Ti(N(CH3)2) on the N/Ti-terminated TiN(100) surface was studied in rev-vdW-DF2, where its shortest Ti–N bond length between adsorbate and surface equals 1.88 Å, its shortest titanium-titanium bond from adsorbate to surface equals 2.81 Å, its shortest N–Ti bond length between adsorbate and surface equals 2.31 Å, its Ti–N bond distance in the adsorbate equals 2.03 Å and its maximum C-N bond length within the adsorbate equals 1.47 Å.